Computed values

stannite-type Cu2HgSnS4, germanium incorporated on the copper sublattice (GeCu), 1 in every 8 substituted; DFT-HSE06; substitution energy: 2.59 eV
La8SnBi3Te4 (R-3m), neutral La vacancy (next to 3 Bi and 3 Te), 32-atom cell; TM; density of states within about 0.4 eV of the Fermi level: 0.313 states/eV per atom
Ti3Ru8Al5 (I4mm), neutral ruthenium vacancy defect (VRu) (site 4 of 4), supercell of 32 atoms; optPBE-vdW; density of states within about 0.4 eV of the Fermi level: 0.621 states/eV per atom
(1 0 0) sodium peroxide surface (Immm), 12.5 Å thick; HSEsol; theoretical band gap: 3.10 eV
tetragonal tungsten trioxide (P4/ncc); DFT (LDA) (remark: doubtful: the cell's symmetry or starting geometry may have kept it from a lower structure); theoretical smallest direct gap: 0.262 eV; vs experiment: WO3 (P21/c): smallest direct gap = 3.5 eV (direct optical gap, photoelectrochemical)
Pd2Ge2SeS (P21); AM05 (remark: doubtful: it includes the strain energy of another functional's geometry); energy of mixing from PdGeS and PdGeSe in the Pca21 structure: 9.375 meV/atom
Ca5Ge3 (I4/mcm), neutral calcium vacancy defect (VCa) (5-fold site), supercell of 32 atoms; DFT-r2SCAN; mean outward shift of the defect site's first shell of neighbours: 0.123 Å; largest shift of a host atom: 0.553 Å
NiAu2Ag3Pd6In3 (Cm); MS1 (remark: doubtful); density of states within about 0.4 eV of the Fermi level: 0.763 states/eV per atom; spin polarisation near the Fermi level: -30.63 %; largest spin moment on one atom: 0.736 μB
Ge3Bi2Te6 (Cm), I substituting for Te (site 4 of 6), 1 in 18; DFT-HSE06; density of states within about 0.4 eV of the Fermi level: 0.244 states/eV per atom
TiP4 (Cmmm); DFT-r2SCAN; volume: 16.3 Å³/atom
(0 1 0) AgCu6 surface (Immm), 7.0 Å thick; DFT-PBEsol (remark: doubtful); density of states within about 0.2 eV of the Fermi level: 0.317 states/eV per atom
Ti2MnFeRh2Al2 (P-4m2), neutral iron on the manganese site (FeMn), 32-site supercell, all Δμ = 0 relative to the elemental phases; DFT-r2SCAN (remark: doubtful); formation energy: -0.97 eV